InGaZnO₄ (amorphous, quench rate = 270 K/ps), hydroxyl's O at interstitial H (charge +1) by r2SCAN with a full core hole (remark: such values missed their lab check; a learned potential made the glass; some sites include a lasting rearrangement of the glass) -> onset of the O K-edge absorption (where the cross-section reaches 0.25 Mb, with 1 eV broadening, calibrated to ZnO's measured peak, mean over the 3 sites where it's bonded to 1 In, 1 Ga and 1 Zn) 533.79 eV, centroid of the O K-edge absorption (over 528 to 548 eV, with 1 eV broadening, calibrated to ZnO's measured peak, mean over 16 sites) 539.45 eV, centroid of the O K-edge absorption (over 528 to 548 eV, with 1 eV broadening, calibrated to ZnO's measured peak, lowest of 16 sites) 539.08 eV, centroid of the O K-edge absorption (over 528 to 548 eV, with 1 eV broadening, calibrated to ZnO's measured peak, highest of 16 sites) 539.99 eV, scatter (1σ) of the centroid of the O K-edge absorption (over 16 sites) 0.26 eV, centroid of the O K-edge absorption (over 528 to 548 eV, with 1 eV broadening, calibrated to ZnO's measured peak, mean over the 3 sites where it's bonded to 2 In and 1 Zn) 539.31 eV